InGaZnO4 in the amorphous state, O atom (bonded to 1 In, 1 Ga and 2 Zn; 2.72 Å from the defect) at an O vacancy holding two H (charge +2; as one H on metal and a hydroxyl; the missing O was bonded to 1 In and 2 Ga; nearest metals Ga at 1.9 Å, Ga at 2.1 Å, In at 2.3 Å, Zn at 2.9 Å and Zn at 3.1 Å)
functional: HSE06 on r²SCAN geometries
remark: such values missed their lab check; a learned potential made the glass; includes a lasting rearrangement of the glass
¹⁷O NMR quadrupolar coupling parameter C_Q: -2.43 MHz

amorphous In-Ga-Zn oxide (In:Ga:Zn = 2:1:1), O atom (bonded to 3 In; 3.94 Å from the defect) at an O vacancy holding one H (charge -1; as H on metal; the missing O was bonded to 1 In, 1 Ga and 1 Zn; nearest metals In at 2.2 Å, In at 2.6 Å, Ga at 3.3 Å, Zn at 3.6 Å and Ga at 3.8 Å)
functional: HSE06 on r²SCAN geometries
remark: such values missed their lab check; a learned potential made the glass; it may ionize in a larger cell; metals trap two of the electrons, and in HSE06 such forms are almost never as stable as charge +1; includes a lasting rearrangement of the glass
¹⁷O NMR quadrupolar coupling parameter C_Q: 2.93 MHz

amorphous In-Ga-Zn oxide (In:Ga:Zn = 1:3:2), O atom (bonded to 2 Ga and 1 Zn; to 2 Ga and 2 Zn without the defect; 2.54 Å from the defect) at interstitial H (charge -1; as H on metal; nearest metals Ga at 1.6 Å, Ga at 2.4 Å, Zn at 2.4 Å, Ga at 2.8 Å and Zn at 2.9 Å)
functional: HSE06 on r²SCAN geometries
remark: such values missed their lab check; a learned potential made the glass; usually not the lowest form at this charge; includes a lasting rearrangement of the glass
¹⁷O NMR quadrupolar coupling parameter C_Q: 5.54 MHz

amorphous In-Ga oxide (In:Ga = 1:1), O atom (bonded to 2 In and 1 Ga at 1.77 to 2.17 Å), defect-free, quenched sample 4
functional: HSE06 on r²SCAN geometries
remark: such values missed their lab check; a learned potential made the glass
¹⁷O NMR quadrupolar coupling parameter C_Q: 4.93 MHz